alpha-CsSnI3: calculated and measured properties

Lattice constant a. Calculations give 6.243 Å with r²SCAN and 6.304 Å with GGA-PBE. Experiment gives 6.219 Å (α, cubic perovskite, high-temperature phase, stable above 426 K).